First-principles data

PBEsol on HSE06 geometries run on zinc-blende gallium(III) arsenide (F-43m, no. 216), V_Ga–N_As center, charge -1, spin 1, about Cs symmetry, nucleus: As with 4 Ga at 2.45 to 2.49 Å, 4.09 Å from the atom with the most spin, mean of 2 alike (remark: the isotropic part lacks core polarization; in a test radical the isotropic part was over 25% off the all-electron value) finished: isotropic hyperfine coupling to arsenic-75 = 11.6 MHz, ⁷⁵As anisotropic hyperfine constant b (A∥ = a + 2b) = 6.75 MHz